Simulation summary

* Co₂NiAl in Fm3̄m, under uniaxial strain of +0.8% in the [111] direction: SCAN magnetic moment per atom 0.75 Bohr magnetons per atom
* Ca₂Eu₂Ni₃B₅ in C2/m: PBE+U magnetic moment per atom 1.13 Bohr magnetons per atom
* Hf₂CrSi₂ in C2/m: r2SCAN magnetic moment per atom 0.32 Bohr magnetons per atom
* NbMo2Se4Te2 in P3m1: rev-vdW-DF2 magnetic moment per atom 0.07 Bohr magnetons per atom